Computed values

With PBEsol, we obtain for tetragonal LaYCu2O2Te2 (P4mm) (remark: doubtful) an average electron effective mass of 1.32 m_e.
Calculations on rhombohedral LaAuO2 (R-3m) (at 12 GPa) with r2SCAN yield a minimum optical phonon frequency ω_min at the Γ point (imaginary modes negative) of 82.01 1/cm, a direction-averaged optical dielectric constant of 5.073, a static refractive index n(0) averaged over directions of 2.252 and a signed birefringence (nε − nω) of -0.084.
With LDA, we obtain for hcp aluminum (-1.6% uniaxial strain along [0001]) (remark: doubtful) a strain energy of 1.630 meV atom⁻¹.
With r2SCAN, we obtain for MgCuZn2Se4 (I-42m) (on the lattice of MgAgZn2Se4) a calculated bandgap of 0.00 eV.
Calculations on Ti2NbZn3 (P4/mmm) with PBEsol yield a near-Fermi-level density of states (DOS, window half-width ≈ 0.2 eV) of 0.919 states/eV per atom, a shear modulus (VRH average) of 54.74 GPa, an E_VRH of 144.7 GPa, an elastic tensor component C11 of 166.0 GPa, an elastic tensor component C12 of 126.7 GPa and an elastic tensor component C13 of 111.5 GPa.
With PBEsol, we obtain for rhombohedral SbInO3 (R3c) a D_calc of 6.295 g/cm^3, a mean nearest-neighbour distance of 2.053 Å, a lattice parameter along the a axis of 5.888 Å, a lattice constant c of 15.00 Å and a mean bond length at the Sb site for 6-fold coordination of 2.434 Å.
With HLE17, we obtain for CaZrGeO5 (C2/c) an average electron effective mass of 0.72 m_e.
With r2SCAN, we obtain for orthorhombic SrB2Se4 (Cccm) (remark: doubtful) a direction-averaged hole mass mh (harmonic mean) of 0.589 m_e.
With PBEsol, we obtain for tetragonal Al2B3N5 (I-4m2) (-2% biaxial strain in the (100) plane) a calculated min. direct gap of 2.821 eV.
Calculations on monoclinic Ag3CuIn2 (Pm) with PBEsol yield a minimum optical phonon frequency ω_min at the Γ point (imaginary modes negative) of 60.31 1/cm.
With r2SCAN, we obtain for Be4SiC3N8 (C2) an average electron effective mass of 1.22 m_e.
Calculations on SnCSi (P-3m1) with AM05 yield an average volume per atom of 17.3 Å³ per atom.